First-principles data

At the GGA-PBEsol level, a two-dimensional (2D) nanosheet of CdAs2SnS6 shows a formation energy of -0.17 eV/atom.

At the DFT-LDA level, Zn3SeTe2 in C222 (remark: doubtful: it includes the strain energy of another functional's geometry) shows a formation energy of -0.31 eV/atom.

At the r2SCAN+rVV10 level, AlGaNAs in P1 (remark: doubtful: it includes the strain energy of another functional's geometry) shows a formation energy of -0.44 eV/atom.

At the AM05 level, the W-Al compound WAl2 in Fm-3m shows a formation energy of 0.82 eV/atom.

According to GGA-PBE, Li2SbBiO6 in R3 (remark: doubtful: it includes the strain energy of another functional's geometry) has a formation energy of -1.44 eV/atom.

According to GGA-PBEsol, Zn3Hg3S3TeSe2 in P31m has a formation energy of -0.40 eV/atom.

At the PET-OMat-S (machine-learned potential) level, TiTaVSi6 (titanium tantalum vanadium silicide) in P2 shows a formation energy of -0.49 eV/atom.

According to PET-OMat-S (machine-learned potential), PdMnSb (palladium manganese antimonide) in I-4m2 (remark: not the ground state; doubtful) has a formation energy of -0.28 eV/atom.